Calculated properties

Formula	Symmetry	System	Theory	Remark	Result
(101) surface of α-cristobalite SiO2 with a single-silanol density of 4.9 nm⁻²	-	etch step (*O)GeF3 + HCl(g) → *OH + GeClF3(g) (HCl breaking the last Ge-O back bond; once the site has reacted with 2 HF; Ge in place of the reacting Si atom; the site also has a dative bond to *OH), simulation cell of 1.63 nm²	HSE06-D3(BJ)//r2SCAN+rVV10	r2SCAN+rVV10 missed its lab check on barriers	Ea (from the adsorbed state) 1.08 eV; saddle-point energy relative to the separated-reactant asymptote 0.67 eV; transition-state energy relative to the adsorbed products 1.28 eV
2H-WS2	P63/mmc	interstitial P	r2SCAN+rVV10	-	dNN(P–S) at q = -1 1.89 Å
reaction Mo((CH3)3CN)2(N(CH3)2)2* → Mo((CH3)3CN)2(CH3NCH2)(N(CH3)2)* + H* on Mo(110) precovered with 9.1 O per nm²	-	in-plane cell area 1.75 nm²	optB88-vdW//rev-vdW-DF2	the same calculation in rev-vdW-DF2 missed its lab check on clean surfaces' barriers; the layer rearranges into a higher form than its reference, and a lower one may exist; the barrier may be too high, as the path starts above the reactants' lowest state	activation energy from the adsorbed reactant 0.58 eV
atomic P adsorbate on the Al3Sc (111) facet terminated by both Al and Sc	-	1.1 phosphorus atoms per square nanometre, energetically most favourable site	BEEF-vdW on rescaled rev-vdW-DF2 geometries	the same calculation in rev-vdW-DF2 missed its lab check on pure metals	adsorption energy of P relative to gas-phase PH3 − 3/2 H2 (negative = exothermic) -1.30 eV
IGZO	P2/m	Tc replacing Ga, Ga and Zn ordered in rows, charge +3, spin 1/2, about Cs symmetry, nucleus: Ga with 5 O at 1.84 to 2.09 Å, 3.44 Å from the atom with the most spin, mean of 2 alike	DD-PBE0 on HSE06 geometries	-	e²qQ/h for ⁶⁹Ga 44.3 MHz; net unpaired spin inside the atomic Voronoi polyhedron 0.001 electrons
dissociation of adsorbed Ru(acac)3 into adsorbed Ru(CH3C(O)CHC(CH2)O)(acac)2 and adsorbed H on Ru(10-15)	-	acac: acetylacetonate	harmonic transition-state theory on r2SCAN+rVV10//rev-vdW-DF2	the same calculation in rev-vdW-DF2 missed its lab check on barriers	base-10 logarithm of the forward reaction rate constant in s⁻¹ at 200 °C 9.1; base-10 logarithm of the forward reaction rate constant in s⁻¹ at 300 °C 9.6; base-10 logarithm of the forward reaction rate constant in s⁻¹ at 400 °C 10.1; log10 of the reverse rate coefficient in s⁻¹ per surface site at 300 °C, for unit coverages of the reacting species 0.7; log10 of the reactive uptake coefficient per gas-surface collision at T = 300 °C 0.0
gas-phase ion-pair formation e⁻ + GaMe2(CH2SiMe3) → GaMe(CH2SiMe3)⁺ + CH3⁻ + e⁻	-	-	ωB97M-V//ωB97X-D3(BJ)	not checked against measurements	reaction threshold energy from thermochemistry at 0 K 8.78 eV
Ge(110) covered with hydrogen except at the reacting site	-	band of the Si-Si stretch of SiH3 bonded to Si (mixed with the Ge-Si stretch of SiH2 bonded to Ge and Si; one mode per cell) at the reacting site after the step Si2H6(g) → Si2H5* + H* (at two bonded surface atoms (bare Ge and bare Ge)), in-plane cell area of 1.4 nm²	rev-vdW-DF2	the product may have lower forms	harmonic normal-mode frequency 432 1/cm
GaN(0001), with three Cl for every four top Ga atoms	-	etch step *GaCl + *N + HF(g) + HF(g) → *GaCl-F + *N-H + HF(g) (HF splitting its H-F bond over GaCl and N, with a second HF as the proton's relay), initial d(N–Ga) = 1.93, 1.94, 1.95, 1.98 Å at one N site, 1.05 nm² supercell	r2SCAN+rVV10	not checked against measurements; other bonds change too; the polar slab has an unscreened field; the product isn't quite the equation's	ΔE_rxn (separated reactants → separated products) 0.50 eV; ΔE from separated reactants to adsorbed products, prior to desorption 0.30 eV
single Cu adatom on Cu(100) with 25% of the surface-layer atoms replaced by Mg	-	-	transition-state theory on PBEsol with r2SCAN+rVV10's prefactor	not checked against measurements; the adatom is metastable, as it's lower once it enters or rearranges the surface; the added element's arrangement is assumed; the prefactor is assumed, and may be tenfold off	exchange rate per path with a surface atom at 25 °C 1.9e+06 s⁻¹; exchange rate per path with a surface atom at 100 °C 4.1e+07 s⁻¹; exchange rate per path with a surface atom at 250 °C 1.3e+09 s⁻¹; exchange rate per path with a surface atom at 400 °C 9.3e+09 s⁻¹
gas-phase dissociative electron attachment e⁻ + Hf(iPr)(OMe)3 → Hf(OMe)3⁻ + iPr	-	-	PBE0-D3(BJ)//ωB97X-D3(BJ)	not checked against measurements	reaction threshold energy from thermochemistry at 0 K 2.53 eV
gaseous SI	-	name: sulfur monoiodide	binary-encounter-Bethe (BEB) theory on Hartree-Fock orbitals with an ωB97M-V threshold	not checked against measurements	peak electron-impact total ionization cross section (TICS) 8.65 Å²; electron energy E_max at peak ionization cross section 57 eV
PH2PH⁺ + H + 2e⁻ channel in electron ionization of gaseous P2H4	-	parent molecule: diphosphane	CCSD(T)//ωB97X-D3(BJ)	not checked against measurements	reaction threshold energy from thermochemistry at 0 K 11.19 eV
5-layer stack of WSe2 in AbA BcB AbA BcB CaC stacking	-	stacking written from the bottom layer up, anion sites capitalized	r2SCAN+rVV10	-	fixed lattice constant (a = a_monolayer) 3.303 Å; electrostatic potential jump from the vacuum below to the vacuum above -96.4 mV; 2D polarization Pz (+z upward, normal to the layers) -0.854 pC/m
gas-phase ion-pair formation e⁻ + iPrNH2 → iPr⁺ + NH2⁻ + e⁻	-	parent molecule: isopropylamine	B2GP-PLYP-D3(BJ)//ωB97X-D3(BJ)	not checked against measurements	reaction threshold energy from thermochemistry at 0 K 10.18 eV
Si(111) slab with every first-layer Si singly terminated by H	-	surface Si atom (bonded to 3 Si, and to O of the adsorbate; level with the adsorbate-free surface's top heavy atom) beside reacted hexafluoroacetylacetone (enol) (turned into C5H3F6O2 (with H from the slab, on Si)), areal coverage of 0.87 per square nanometer	HSE06 ΔSCF on r2SCAN+rVV10 geometries	its lab check passed, but had no case like this; other products may be lower	Si 2p3/2 core-electron binding energy (CEBE) from the adsorbate-free substrate's vacuum level on a scale anchored to one measured line 105.03 eV; Si 2p3/2 binding energy shift relative to the substrate peak 0.97 eV
gas-phase reaction WCl5 + SiF(OSiH3)3 → WCl4F + SiCl(OSiH3)3	-	second reactant: a molecular model of a fluoride; surface modeled: silica	transition-state theory with Eckart tunneling on ωB97M-V//ωB97X-D3(BJ)	not checked against measurements; strong spin-orbit coupling is left out	high-pressure-limit log₁₀(reaction efficiency per collision) at 100 °C -16.1; high-pressure-limit log₁₀(reaction efficiency per collision) at 200 °C -14.1; high-pressure-limit log₁₀(reaction efficiency per collision) at 300 °C -12.8; high-pressure-limit log₁₀(reaction efficiency per collision) at 400 °C -11.8
an isolated pair of neutral Li and As atoms	-	lowest electronic state found, the interaction energy over the bare nuclei's repulsion	scalar-relativistic r2SCAN	not checked against measurements	screening function at an interatomic distance of 0.35 Å 0.141; screening function at an interatomic distance of 0.4 Å 0.118; screening function at an interatomic distance of 0.45 Å 0.0989; screening function at an interatomic distance of 0.5 Å 0.0830; screening function at an interatomic distance of 0.6 Å 0.0575; screening function at an interatomic distance of 0.7 Å 0.0397
copper dialuminide	I4/mcm	bound Ar–vacancy pair, with the vacancy on the Al site,, Ar next to 11 Al and 4 Cu, including the vacancy's formation, Ar taken from Ar gas, removed Al referred to the pure element	RPBE on rescaled r2SCAN geometries	not checked against measurements	solution energy E_sol excluding zero-point energy 4.84 eV; impurity solution energy after r2SCAN zero-point correction 4.87 eV
gaseous Mn(MeCp)⁻	-	sextet, anion of: (methylcyclopentadienyl)manganese	ωB97X-D3(BJ)	-	zero-point energy 3.007 eV
the aqueous equilibrium [Ru(H2O)6]³⁺ + C4H5NO4²⁻ ⇌ [Ru(C4H5NO4)(H2O)3]⁺ + 3 H2O	-	ligand, in any protonation state: iminodiacetate	PBE0-D3(BJ)/SMD//B3LYP-D4 with 12 explicit outer waters	the same calculation in ωB97M-V/SMD missed its lab check; the method's mean absolute error on like measurements is 2.2 log units; a structure keeps a stray imaginary mode	log10 of the association constant at 25 °C 25.7
(001) facet of monoclinic-phase HfO2, fluorinated to 7.6 bridging F per nm²	-	surface Hf atom (bonded to 5 O and 2 F; 1.4 Å below the surface's top heavy atom; one of 4 alike)	r2SCAN on r2SCAN+rVV10 geometries	one of several forms of this termination; the surface is metastable, as it has a lower form	ground-state partial charge on Hf from Bader analysis 2.68 e; Bader atomic charge q(Hf) in the core-hole final state, hole charge counted 2.85 e
the reaction SiCl3* → SiCl2* + Cl* on Si-terminated Mo5Si3(110)	-	-	harmonic transition-state theory on rev-vdW-DF2	this method missed its lab check on barriers	base-10 logarithm of the forward reaction rate constant in s⁻¹ at 200 °C 9.7; base-10 logarithm of the forward reaction rate constant in s⁻¹ at 300 °C 10.2; base-10 logarithm of the forward reaction rate constant in s⁻¹ at 400 °C 10.6; log10 of the reverse rate coefficient in s⁻¹ per surface site at 300 °C, for unit coverages of the reacting species 2.8
the aqueous cleavage of the Si-N bond of Si(NH2)3-NH2 (a cluster model of silicon nitride) by HCl	-	3 further explicit waters, etchant at 1 mol/L, its parts already together, direct path with no adduct	r2SCAN-D4/SMD//B3LYP-D4	this method missed its lab check; the change with temperature is unreliable; a lower path may exist; ωB97M-V's Si-N barriers are far below those from measured etch rates	log10 of the Eyring rate constant per bond (s⁻¹) at 80 °C and 1 M preassociated etchant 4.9